{"formula": "NH3-aided attack of water that breaks the Ge–Ge bond of the Ge cluster model Ge(GeH3)3-GeH3 in the aqueous phase", "case": "3 further explicit waters, etchant at 1 mol/L, direct path with no adduct", "xc": "ωB97M-V/SMD//B3LYP-D4", "remark": "this method missed its lab check; ωB97M-V's barriers for Ge and SiGe are far above those from measured etch rates", "ΔG‡ component at 25 °C from the electronic energy in vacuum [kJ mol⁻¹]": 148.8, "continuum solvation component of the Gibbs free energy barrier at 25 °C [kJ mol⁻¹]": -40.9, "ΔZPE term of the free-energy barrier ΔG‡ at 25 °C [kJ mol⁻¹]": -8.6, "ΔH_therm contribution to ΔG‡(25 °C) [kJ mol⁻¹]": -0.7, "ΔG‡ − ΔH‡ at 25 °C (entropic term, −TΔS‡) [kJ mol⁻¹]": 54.3}
{"formula": "oxidation of the Si-Si bond of cluster-model silicon, SiH3-SiH3, by the HO2⁻ ion in water", "case": "2 further explicit waters, etchant at 1 mol/L, multistep oxidation", "xc": "ωB97M-V/SMD//B3LYP-D4", "remark": "this method missed its lab check", "ΔG‡ component at 25 °C from the electronic energy in vacuum [kJ mol⁻¹]": -81.8, "continuum solvation component of the Gibbs free energy barrier at 25 °C [kJ mol⁻¹]": 82.8, "ΔZPE term of the free-energy barrier ΔG‡ at 25 °C [kJ mol⁻¹]": 7.1, "ΔH_therm contribution to ΔG‡(25 °C) [kJ mol⁻¹]": -1.1, "ΔG‡ − ΔH‡ at 25 °C (entropic term, −TΔS‡) [kJ mol⁻¹]": 50.3}
{"formula": "Zn-O bond cleavage in Zn(OH)(H2O)2-OSn(OH)3 (a cluster model for In, Ga, Zn or Sn oxides such as IGZO or ITO) by HF2⁻ in aqueous solution", "case": "3 further explicit waters, etchant at 1 mol/L, a path on which the metal first binds the new group", "xc": "ωB97M-V/SMD//B3LYP-D4", "remark": "this method missed its lab check; the metal has fewer neighbors than in many solids, so may react far more easily than its film; the metal may hold too few waters; ωB97M-V's barriers on metals are below measured ones; forms with a further bridge, which can be much lower, were left out", "ΔG‡ component at 25 °C from the electronic energy in vacuum [kJ mol⁻¹]": 49.5, "continuum solvation component of the Gibbs free energy barrier at 25 °C [kJ mol⁻¹]": -15.8, "ΔZPE term of the free-energy barrier ΔG‡ at 25 °C [kJ mol⁻¹]": 1.5, "ΔH_therm contribution to ΔG‡(25 °C) [kJ mol⁻¹]": -4.0, "ΔG‡ − ΔH‡ at 25 °C (entropic term, −TΔS‡) [kJ mol⁻¹]": 8.2}
{"formula": "aqueous hydrolysis by water of the Sc-O bond in the scandium silicate cluster model Sc(OH)2(H2O)-OSi(OH)3", "case": "3 further explicit waters, in pure water, hydrolysis", "xc": "ωB97M-V/SMD//B3LYP-D4", "remark": "this method missed its lab check; the metal has fewer neighbors than in many solids, so may react far more easily than its film; the metal may hold too few waters; ωB97M-V's barriers on metals are below measured ones; forms with a further bridge, which can be much lower, were left out", "ΔG‡ component at 25 °C from the electronic energy in vacuum [kJ mol⁻¹]": -27.4, "continuum solvation component of the Gibbs free energy barrier at 25 °C [kJ mol⁻¹]": 74.7, "ΔZPE term of the free-energy barrier ΔG‡ at 25 °C [kJ mol⁻¹]": 0.1, "ΔH_therm contribution to ΔG‡(25 °C) [kJ mol⁻¹]": -6.3, "ΔG‡ − ΔH‡ at 25 °C (entropic term, −TΔS‡) [kJ mol⁻¹]": 14.0}
{"formula": "oxidative attack of aqueous H2O2, together with HF, on the Si–Ge bond of the SiGe model cluster SiH(GeH3)2-GeH3", "case": "3 further explicit waters, etchant at 1 mol/L, its parts already together, multistep oxidation", "xc": "ωB97M-V/SMD//B3LYP-D4", "remark": "this method missed its lab check; ωB97M-V's barriers for Ge and SiGe are far above those from measured etch rates", "ΔG‡ component at 25 °C from the electronic energy in vacuum [kJ mol⁻¹]": 93.7, "continuum solvation component of the Gibbs free energy barrier at 25 °C [kJ mol⁻¹]": -5.8, "ΔZPE term of the free-energy barrier ΔG‡ at 25 °C [kJ mol⁻¹]": -4.6, "ΔH_therm contribution to ΔG‡(25 °C) [kJ mol⁻¹]": 0.1, "ΔG‡ − ΔH‡ at 25 °C (entropic term, −TΔS‡) [kJ mol⁻¹]": 54.9}
{"formula": "F⁻-containing aqueous H2O2 oxidation of the Si-C bond of Si(OSiH3)(OH)2-CH3 (cluster model of a low-k dielectric organosilicate)", "case": "3 further explicit waters, etchant at 1 mol/L, its parts already together, multistep oxidation", "xc": "ωB97M-V/SMD//B3LYP-D4", "remark": "this method missed its lab check", "ΔG‡ component at 25 °C from the electronic energy in vacuum [kJ mol⁻¹]": 66.4, "continuum solvation component of the Gibbs free energy barrier at 25 °C [kJ mol⁻¹]": 47.4, "ΔZPE term of the free-energy barrier ΔG‡ at 25 °C [kJ mol⁻¹]": -2.8, "ΔH_therm contribution to ΔG‡(25 °C) [kJ mol⁻¹]": 0.2, "ΔG‡ − ΔH‡ at 25 °C (entropic term, −TΔS‡) [kJ mol⁻¹]": 48.2}
{"formula": "aqueous-phase rupture of the Si–N linkage in Si(CH2SiH3)(OH)2-NHSiH3, a cluster mimicking SiCN, by HF2⁻ in the presence of NH4⁺", "case": "3 further explicit waters, etchant at 1 mol/L, its parts already together, associative path", "xc": "ωB97M-V/SMD//B3LYP-D4", "remark": "this method missed its lab check; ωB97M-V's Si-N barriers are far below those from measured etch rates", "ΔG‡ component at 25 °C from the electronic energy in vacuum [kJ mol⁻¹]": 0.4, "continuum solvation component of the Gibbs free energy barrier at 25 °C [kJ mol⁻¹]": -22.7, "ΔZPE term of the free-energy barrier ΔG‡ at 25 °C [kJ mol⁻¹]": 21.2, "ΔH_therm contribution to ΔG‡(25 °C) [kJ mol⁻¹]": -3.5, "ΔG‡ − ΔH‡ at 25 °C (entropic term, −TΔS‡) [kJ mol⁻¹]": 62.2}
{"formula": "the aqueous cleavage of the Si-Ge bond of SiH2(OH)-GeH3 (a cluster model of SiGe) by NH2O⁻", "case": "3 further explicit waters, etchant at 1 mol/L, associative path", "xc": "ωB97M-V/SMD//B3LYP-D4", "remark": "this method missed its lab check; ωB97M-V's barriers for Ge and SiGe are far above those from measured etch rates", "ΔG‡ component at 25 °C from the electronic energy in vacuum [kJ mol⁻¹]": 26.3, "continuum solvation component of the Gibbs free energy barrier at 25 °C [kJ mol⁻¹]": 0.7, "ΔZPE term of the free-energy barrier ΔG‡ at 25 °C [kJ mol⁻¹]": -3.0, "ΔH_therm contribution to ΔG‡(25 °C) [kJ mol⁻¹]": -2.8, "ΔG‡ − ΔH‡ at 25 °C (entropic term, −TΔS‡) [kJ mol⁻¹]": 9.3}
{"formula": "the aqueous cleavage of the Si-H bond of SiH-H on an edge of a ten-atom cage cut from silicon and capped with H, as on a (100) face (a cluster model of silicon) by water (helped by NH3)", "case": "3 further explicit waters, etchant at 1 mol/L, associative path", "xc": "ωB97M-V/SMD//B3LYP-D4", "remark": "this method missed its lab check", "ΔG‡ component at 25 °C from the electronic energy in vacuum [kJ mol⁻¹]": 26.2, "continuum solvation component of the Gibbs free energy barrier at 25 °C [kJ mol⁻¹]": 17.9, "ΔZPE term of the free-energy barrier ΔG‡ at 25 °C [kJ mol⁻¹]": -4.4, "ΔH_therm contribution to ΔG‡(25 °C) [kJ mol⁻¹]": -0.1, "ΔG‡ − ΔH‡ at 25 °C (entropic term, −TΔS‡) [kJ mol⁻¹]": 56.1}
{"formula": "Ge-Si bond breaking by F⁻(aq) in SiGe modeled as a GeH2(SiH3)-SiH3 cluster", "case": "4 further explicit waters, etchant at 1 mol/L, direct path with no adduct", "xc": "ωB97M-V/SMD//B3LYP-D4", "remark": "this method missed its lab check; ωB97M-V's barriers for Ge and SiGe are far above those from measured etch rates", "ΔG‡ component at 25 °C from the electronic energy in vacuum [kJ mol⁻¹]": 74.5, "continuum solvation component of the Gibbs free energy barrier at 25 °C [kJ mol⁻¹]": 46.7, "ΔZPE term of the free-energy barrier ΔG‡ at 25 °C [kJ mol⁻¹]": -7.6, "ΔH_therm contribution to ΔG‡(25 °C) [kJ mol⁻¹]": 0.7, "ΔG‡ − ΔH‡ at 25 °C (entropic term, −TΔS‡) [kJ mol⁻¹]": 52.4}
{"formula": "the aqueous oxidation of the Ge-Ge bond of Ge(GeH3)3-GeH3 (a cluster model of germanium) by ClO⁻", "case": "3 further explicit waters, etchant at 1 mol/L, one-step oxidation", "xc": "ωB97M-V/SMD//B3LYP-D4", "remark": "this method missed its lab check; only the oxidant's O transfer was searched, and its Cl transfer may be much faster; ωB97M-V's barriers for Ge and SiGe are far above those from measured etch rates", "ΔG‡ component at 25 °C from the electronic energy in vacuum [kJ mol⁻¹]": -7.2, "continuum solvation component of the Gibbs free energy barrier at 25 °C [kJ mol⁻¹]": 53.3, "ΔZPE term of the free-energy barrier ΔG‡ at 25 °C [kJ mol⁻¹]": 6.4, "ΔH_therm contribution to ΔG‡(25 °C) [kJ mol⁻¹]": 0.0, "ΔG‡ − ΔH‡ at 25 °C (entropic term, −TΔS‡) [kJ mol⁻¹]": 59.5}
{"formula": "cleavage of the Ge-Ge linkage in the Ge cluster model GeH(GeH3)2-GeH3 by aqueous HF together with H3O⁺", "case": "3 further explicit waters, etchant at 1 mol/L, its parts already together, dissociative path", "xc": "ωB97M-V/SMD//B3LYP-D4", "remark": "this method missed its lab check; ωB97M-V's barriers for Ge and SiGe are far above those from measured etch rates", "ΔG‡ component at 25 °C from the electronic energy in vacuum [kJ mol⁻¹]": 85.8, "continuum solvation component of the Gibbs free energy barrier at 25 °C [kJ mol⁻¹]": 39.3, "ΔZPE term of the free-energy barrier ΔG‡ at 25 °C [kJ mol⁻¹]": -2.6, "ΔH_therm contribution to ΔG‡(25 °C) [kJ mol⁻¹]": 4.3, "ΔG‡ − ΔH‡ at 25 °C (entropic term, −TΔS‡) [kJ mol⁻¹]": 46.6}